Simulation summary

## (0001) surface of InN, hydrogen-terminated away from the reaction site, reaction GaH(g) + NH2* → NH(GaH2)* (insertion in a surface bond) at a surface In atom, fractional H surface coverage 0.75, In-H at a neighbouring site, slab supercell with 1.30 nm² surface area per side
HSE06-D3(BJ)//r2SCAN+rVV10 results
remark: not checked against measurements; a lower path may exist; the surface rearranged as it relaxed
activation energy with respect to the adsorbed reactant: 2.79 eV
ETS − E(separated reactants): -0.22 eV
reverse activation energy: 1.55 eV

## palladium (Fm-3m), F_i at the pure edge dislocation, b = (1/2)⟨110⟩,, Burgers vector b = 1/2⟨110⟩, ξ = ⟨112⟩, glide on (111), linear defect density of 1 per 9.5 Å
RPBE on PBEsol geometries results
remark: the same calculation in r2SCAN missed its lab check
Eb to the dislocation, positive if attractive: 1.48 eV

## hydroxylated m-HfO2(-111) slab with 2.3 singly coordinated and 2.3 bridge-bonded OH groups per nm² of surface, C atom (in C10H24MoN3; bonded to N and 3 C; C-N 1.44 Å, C-C 1.53 to 1.54 Å) of the adsorbed product of the step O-H* + Mo(NtBu)2(NMe2)2 → O-Mo(NtBu)2(NMe2)* + HNMe2, adsorbate coverage of 0.76 per nm²
r2SCAN on r2SCAN+rVV10 geometries results
remark: the product may have lower forms
net Bader charge of the carbon atom in the ground state: 0.46 e
Q_Bader of C (final state, incl. core-hole charge): -0.67 e
Bader electrons gained by the adsorbate upon core-hole creation (overestimates the charge transfer): 0.20

## amorphous Ta2O5 with 4.7 OH per 100 Å² of surface, reaction SiMe2(NMe2)2 → SiMe2(NMe2)* + NMe2* (SiMe2(NMe2)2 = bis(dimethylamino)dimethylsilane), supercell area of 1.27 nm²
r2SCAN+rVV10 results
remark: this method missed its lab check on barriers; one patch of a glass that a learned potential made; the slab has a lower form
energy barrier with respect to the adsorbed state: 0.94 eV
energy of the transition state with respect to the separated reactants: -0.47 eV

## a-Si3N4 with 4.3 NH2/nm² and 4.3 NH/nm², bis(ethylcyclopentadienyl)ruthenium adsorbed on a full inhibitor layer of trichloro(propyl)silane (bound by Si(nPr)Cl3 + H* → SiC3H7Cl2* + HCl; 2.6 per nm²), supercell area of 1.16 nm²
ωB97M-V//r2SCAN+rVV10 results
remark: not checked against measurements; one patch of a glass that a learned potential made; the slab has a lower form
energy of molecular adsorption, with negative values meaning bound: -1.02 eV

## 4H-silicon carbide (P6_3mc), silicon self-interstitial, net spin moment: 0 μB for charge +4, 1 μB for charge +3, metastable defect configuration for charge +3
DD-r2SCAN results
remark: one charge is never the lowest (negative U); an unsure charge correction; such values missed their lab check
E_rel (q = +4, from the q = +3 geometry): 0.41 eV
S (q = +4, from the q = +3 geometry): 5.3
effective vibrational quantum ħΩ at charge +4 along the generalized coordinate Q between charge states +4 and +3: 71 meV
E_rel (q = +3, from the q = +4 geometry): 0.29 eV
S (q = +3, from the q = +4 geometry): 4.1
effective vibrational quantum ħΩ at charge +3 along the generalized coordinate Q between charge states +4 and +3: 59 meV

## aqueous conversion of [Zr(C2H3O2)(OH)(H2O)6]²⁺ (dodecahedral, singlet, ligand bound by 1 carboxyl O) to [Zr(C2H3O2)(OH)(H2O)4]²⁺ (pentagonal bipyramidal, singlet, ligand bound by 2 carboxyl O), balanced by liquid water; ligand, in any protonation state: acetate
ωB97M-V/SMD//B3LYP-D4 with no outer waters results
remark: not checked against measurements
standard ΔG at 25 °C: -21.2 kJ mol⁻¹

## wurtzite GaN (P63mc), interstitial Ni, charge +2, spin 1, about C3v symmetry, nucleus: Ni with 6 N at 2.08 to 2.33 Å and 6 Ga at 2.29 to 2.63 Å, part of the defect and with the most spin
HSE06 results
remark: not checked against measurements
nickel-61 quadrupolar coupling constant CQ: -1.48 MHz
η: 0.00

## Mo(CO)6 on amorphous InGaZnO4 with 6.9 OH/nm², undissociated, 0.86 molecules/nm²
RPBE-D3//r2SCAN+rVV10 results
remark: not checked against measurements; one small patch, and a learned potential made the glass; the surface is metastable, as it has a lower form
Ead (negative values indicate attraction to the surface): -0.71 eV

## thermal ALD of Ni2Si on Ni-terminated δ-Ni2Si(100) (b < a < c setting) using a NiCl2/SiCl4/H2 pulse sequence, doses: 10 Pa for 2 s then 100 Pa for 10 s then 100 Pa for 10 s, with 5 s purges
a mean-field microkinetic model on RPBE//rev-vdW-DF2 (worse than guessing on published processes) results
remark: this model missed its lab check; growth from the precursor alone may be false; self-limited growth, off the film's composition
net Ni GPC at 200 °C: 3.2 atoms/nm²
net Si GPC at 200 °C: 0.00 atoms/nm²
net Ni GPC at 300 °C: 2.7 atoms/nm²
net Si GPC at 300 °C: 0.00 atoms/nm²
net Ni GPC at 400 °C: 2.3 atoms/nm²
net Si GPC at 400 °C: 0.00 atoms/nm²

## cleavage of surface-bound HI into adsorbed H and I atoms on the Al-terminated (110) facet of γ-TiAl
optB88-vdW//rev-vdW-DF2 results
remark: the same calculation in rev-vdW-DF2 missed its lab check; the path may rise further; only an estimate, as no saddle converged
reaction barrier measured from the adsorbed reactant: 0.08 eV
Ea,app (from the gas-phase reactant): -0.25 eV

## interstitial hydrogen near the SiO2/Si(110) heterointerface, depth of 5.2 Å in amorphous SiO2 from interface 2, 1 O neighbor(s) in charge state +1, 1 Si neighbor(s) in charge state -1
HISS results
remark: one site in one model; one charge is only metastable; its depth differs with its charge; the same calculation in HSE06 missed its lab check
ε(+1/-1) − E_VBM, Si: 1.54 eV

## formation of 2 NH2* from N2H4* on Ru(0001) with acac preadsorbed at an areal density of 1.9 nm⁻², 1.59 nm² cell, acac: acetylacetonate
harmonic transition-state theory on RPBE//rev-vdW-DF2 results
log10 of the forward rate coefficient in s⁻¹ at 200 °C: 7.7
log10 of the forward rate coefficient in s⁻¹ at 300 °C: 8.7
log10 of the forward rate coefficient in s⁻¹ at 400 °C: 9.5
log10 of the reverse rate coefficient in s⁻¹ per surface site at 300 °C, for unit coverages of the reacting species: 2.6

## Pt(CO)2(PH3)(g) dissociating to Pt(CO)2(g) and PH3(g)
ωB97M-V//ωB97X-D3(BJ) results
remark: not checked against measurements
BDE at 0 K: 0.89 eV

## the reaction Pt(CH2CHCH)* → Pt* + CH2CHCH* on Si-terminated PtSi(011) (axes b < a < c)
r2SCAN+rVV10//rev-vdW-DF2 results
remark: the same calculation in rev-vdW-DF2 missed its lab check
reaction barrier measured from the adsorbed reactant: 0.20 eV

## Si2N2O on Si(001), Si dangling bond (backed by three Si, a centre of the Pb family) near the interface, 0.8 Å into the Si from interface 1, total charge 0, reaction: Si-H → H in one of that atom's back bonds
RPBE + transition-state theory with a kT/h prefactor results
remark: one path at one site in one model; the same calculation in HSE06 missed its lab check
decadic logarithm of the forward rate constant in 1/s, corrected for zero-point energy, at 125 °C: -7.0
decadic logarithm of the forward rate constant in 1/s, corrected for zero-point energy, at 400 °C: 1.4